We ran HSE06-D3(BJ)//r²SCAN+rVV10 on the reaction Al(CH3COO)* + 2 F* → Al vacancy + AlF2(CH3COO)(g) at a top Al atom (originally bonded to 3 F and 3 O) on fluorinated (0001)-oriented alpha-phase Al2O3, fluorine areal density 10.2×10¹⁴ cm⁻² (rebuilt surface, 1.37 nm² simulation cell) (remark: not checked against measurements; the surface has many rebuilt forms, and lower ones may exist) and found that its desorption energy of the etch product is 5.50 eV.
When a zirconium adatom on nickel (100) is calculated with transition-state theory on r²SCAN+rVV10 with RPBE's prefactor (remark: this method missed its lab check on barriers; the adatom is metastable, as it's lower once it enters or rearranges the surface), the rate per path of hopping in the easiest direction (25 °C) is 10000 s⁻¹, the rate per path of hopping in the easiest direction (100 °C) is 480000 s⁻¹, the rate per path of hopping in the easiest direction (250 °C) is 3.8e+07 s⁻¹ and the rate per path of hopping in the easiest direction (400 °C) is 4.4e+08 s⁻¹.